Calculated properties

- trigonal ordered Ge0.25Si0.75 (#156), uniaxial strain ε = -0.8% along [0001]: DFT-PBE energy difference ΔE with respect to the unstrained lattice 0.796 meV atom⁻¹, tension-positive uniaxial stress -1.488 GPa
- tetragonal Ba3O5Ti (#140), under biaxial strain of -0.5% in the (110) plane: PET-OMAD-S+D3(BJ) (machine-learned potential) energy difference ΔE with respect to the unstrained lattice 0.355 meV atom⁻¹, mean in-plane stress (negative in compression) -0.710 GPa
- SeTeW, nanosheet, +0.5% uniaxial strain along the shortest lattice vector: Stillinger-Weber (force field) energy difference ΔE with respect to the unstrained lattice 0.272 meV atom⁻¹, uniaxial stress (tension positive) 0.511 N/m
- hexagonal CaMg4Y (#187), under biaxial strain of -0.8% in the (0001) plane: DFT-PBE (remark: doubtful: it includes the strain energy of another functional's geometry) energy difference ΔE with respect to the unstrained lattice 2.752 meV atom⁻¹
- 6H-CSi (#186), +3% strain along [0001], no Poisson relaxation: Tersoff (force field) energy difference ΔE with respect to the unstrained lattice 15.18 meV atom⁻¹, tension-positive uniaxial stress 15.30 GPa
- orthorhombic ordered Zr0.5Ti0.5O2 (#65), under biaxial strain of +0.5% in the (001) plane: PET-OMAD-S (machine-learned potential) energy difference ΔE with respect to the unstrained lattice 0.584 meV atom⁻¹, mean in-plane stress (negative in compression) 1.642 GPa
- orthorhombic Al2AsGaP2 (#44), +1.5% shear, axes [001] and [100]: DFT-PBEsol energy difference ΔE with respect to the unstrained lattice 0.864 meV atom⁻¹, shearing stress 0.875 GPa
- WC-type NNb (#187), under biaxial strain of +2.25% in the (0001) plane: SevenNet-0 (machine-learned potential) energy difference ΔE with respect to the unstrained lattice 19.26 meV atom⁻¹, mean in-plane stress (negative in compression) 11.97 GPa